DFT results

formula	system	functional	remark	equilibrium trap charge state with the Fermi level at Ev of GaN [e]	stable charge state at the CBM of GaN [e]
Ga_Si substitutional defect near the Si3N4/GaN interface, polar-face model	5.6 Å into amorphous Si3N4 from interface 1 (Ga face, (0001), of GaN), site bonded to 4 N	TASK	one site in one model; shallow levels aren't counted; includes a wider rearrangement of the stack; its depth differs with its charge	1	-1